Calculated properties

We ran DFT (r2SCAN) on UCr<sub>2</sub>Rb<sub>3</sub>S<sub>6</sub> (space group #12) and found that its formation energy is -1.4 eV per atom.
When IrYSbO (space group #129) is calculated with DFT (r2SCAN), the formation energy is -1.8 eV per atom.
We ran DFT (r2SCAN) on ThHg2 (space group P63/mmc) and found that its formation energy is -0.4 eV per atom.
We ran r2SCAN+rVV10 on In<sub>2</sub>I<sub>2</sub>Br (space group #1) and found that its formation energy is -0.6 eV per atom.
When LiTaRuSi (space group F-43m) is calculated with DFT (r2SCAN), the formation energy is -0.5 eV per atom.
When Y3Co8Ga (space group R3m) is calculated with DFT (r2SCAN), the formation energy is -0.1 eV per atom.
When Co<sub>2</sub>CrMo (space group #123) is calculated with DFT (r2SCAN), the formation energy is 0.2 eV per atom.
When Na3PuI6 (space group C2) is calculated with r2SCAN+U, the formation energy is -1.5 eV per atom.
We ran r2SCAN+U+rVV10 on RbNiRhCl6 (space group P312) and found that its formation energy is -1.2 eV per atom.
We ran r2SCAN+rVV10 on NpAg<sub>2</sub>Cs<sub>2</sub>Se<sub>4</sub> (space group #12) and found that its formation energy is -1.2 eV per atom.
We ran DFT (r2SCAN) on MnPt2Cu5 (space group Pbam) and found that its formation energy is -0.3 eV per atom.
We ran DFT (r2SCAN) on Ga<sub>9</sub>Fe<sub>4</sub>Y<sub>11</sub> (space group #65) and found that its formation energy is -0.4 eV per atom.